indium germanate in I4$_1$/amd, molybdenum atom occupying an indium lattice site (Mo$_{In}$), 1 in 8
functional: SOGGA11
remark: doubtful: the moment doesn't fit the electron count, so bands are partly filled on this k-mesh
total magnetic moment per cell: 2.889 Bohr magnetons
max. atomic spin moment m$_s$: 2.352 Bohr magnetons

AgCu$_9$ in Pmmm
functional: WC
mean density of states in a window of roughly ±0.2 eV centred on E$_F$: 0.281 states/eV per atom

HfTiI$_6$ in P$\bar{3}$1m, neutral argon in an interstitial position (Ar$_{i}$), 24-atom cell
functional: HSE
remark: doubtful: the cells may differ in a second way, such as a distortion that only some of them made, so their differences needn't come from the stated change
total magnetic moment per cell: 6 Bohr magnetons
max. atomic spin moment m$_s$: 1.560 Bohr magnetons

LaPt$_5$Sb in P$\bar{1}$, neutral vacant antimony site (Va$_{Sb}$), 42-atom cell
functional: GGA-PBEsol
mean density of states in a window of roughly ±0.4 eV centred on E$_F$: 0.603 states/eV per atom

IrCo$_4$ in I4/mmm, (001) slab, 8.5 Å film
functional: HSE
remark: doubtful
WF: 3.96 eV

SrAgAl$_2$Si in Imm2, (100) slab, 6.3 Å film
functional: HISS+SOC
theoretical electronic band gap: 0.00 eV

antiperovskite Ca$_3$GeN, neutral vacant nitrogen site (Va$_{N}$), 35-atom cell
functional: r²SCAN
mean density of states in a window of roughly ±0.4 eV centred on E$_F$: 0.593 states/eV per atom

TiCo in Cmcm, (001) slab, 6.0 Å film
functional: r²SCAN
surface energy γ: 2.50 J m-2